Calculated properties

The (001) facet of Co2Ge (dicobalt germanide) (space group P4/nmm, no. 129) (17.5 Å film) was studied in DFT-PBEsol, where its surface energy σ equals 1.34 J/m².

The (110) facet of NbWMo3 (space group I4mm, no. 107) (4.5 Å film) was studied in PET-OMat-S (machine-learned potential), where its surface energy σ equals 2.67 J/m².

Within DFT-PBEsol, the (11-20) facet of CsCeS2 (space group R-3m, no. 166) (4.2 Å film) is found to have a surface energy σ of 0.49 J/m².

Within DFT-PBEsol, the (10-10) facet of Mn3Ni (space group P63/mmc, no. 194) (4.3 Å film) is found to have a surface energy σ of 3.03 J/m².

The (110) facet of Sc2HfIr3 (space group P4/mmm, no. 123) (4.4 Å film) was studied in DFT-PBEsol, where its surface energy σ equals 1.88 J/m².

The (100) facet of CaZn3Ge2 (space group C2/m, no. 12) (14.4 Å film) was studied in DFT (LDA) (remark: doubtful: it includes the strain energy of another functional's geometry), where its surface energy σ equals 0.99 J/m².

Within PET-OMat-S (machine-learned potential), the (11-20) facet of Pt7Ni2 (space group P-31m, no. 162) (4.7 Å film) is found to have a surface energy σ of 1.78 J/m².

The (100) facet of Hf4CN (space group I41md, no. 109) (3.8 Å film) was studied in DFT-HSE06 (remark: doubtful: it includes the strain energy of another functional's geometry), where its surface energy σ equals 2.42 J/m².

The (010) facet of Pb4Cd2S3Se3 (space group C2/m, no. 12) (6.2 Å film) was studied in DFT-PBEsol, where its surface energy σ equals 0.57 J/m².

Within DFT-r2SCAN, the (110) facet of V3Mo (space group Fm-3m, no. 225) (8.5 Å film) is found to have a surface energy σ of 2.69 J/m².

Within PET-OMat-S (machine-learned potential), the (010) facet of Zn3SeTe2 (space group Cc, no. 9) (6.3 Å film) is found to have a surface energy σ of 0.27 J/m².

Within SevenNet-0 (machine-learned potential), the (110) facet of VIrCoAl (space group F-43m, no. 216) (6.2 Å film) is found to have a surface energy σ of 1.92 J/m².

Within DFT-HSE06, the (010) surface of Fe4Co3PtNi2 (space group Amm2) (5.4 Å film) (remark: doubtful: it includes the strain energy of another functional's geometry) is found to have a surface energy σ of 1.91 J/m².

The (100) facet of In3Ga2As5 (space group C2, no. 5) (18.7 Å film) was studied in r2SCAN+D3(BJ), where its surface energy σ equals 1.14 J/m².

The (110) surface of TiNi2Cu (space group P4/mmm) (8.6 Å film) was studied in HSE12 (remark: doubtful: it includes the strain energy of another functional's geometry), where its surface energy σ equals 1.82 J/m².

Within DFT-r2SCAN, the (010) facet of FrPbBi (space group Imm2, no. 44) (10.8 Å film) is found to have a surface energy σ of 0.18 J/m².

Within MACE-MPA-0 (machine-learned potential), the (100) surface of LaSc2Ga4 (space group Immm) (8.1 Å film) is found to have a surface energy σ of 1.11 J/m².

The (11-20) facet of Co2PdNi4 (space group R3m, no. 160) (3.8 Å film) was studied in DFT-PBEsol, where its surface energy σ equals 2.47 J/m².

The (100) facet of UOS (uranium oxysulfide) (space group P4/nmm, no. 129) (3.7 Å film) was studied in SevenNet-l3i5 (machine-learned potential), where its surface energy σ equals 0.31 J/m².

Within DFT-r2SCAN, the (110) facet of NbNi (space group P4/mmm, no. 123) (7.6 Å film) is found to have a surface energy σ of 2.43 J/m².

Within DFT-PBEsol, the (010) facet of Cs2PdBi2 (space group Cmcm, no. 63) (15.1 Å film) is found to have a surface energy σ of 0.14 J/m².

The (110) facet of MgZr3Pt2PdAl2 (space group Amm2, no. 38) (6.9 Å film) was studied in optPBE-vdW (remark: doubtful: it includes the strain energy of another functional's geometry), where its surface energy σ equals 1.79 J/m².

Within SevenNet-l3i5 (machine-learned potential), the (100) surface of EuNiGe3 (space group I4mm) (4.3 Å film) is found to have a surface energy σ of 0.67 J/m².

The (001) facet of SrIrSi (space group P213, no. 198) (6.4 Å film) was studied in SOGGA (remark: doubtful: it includes the strain energy of another functional's geometry), where its surface energy σ equals 1.30 J/m².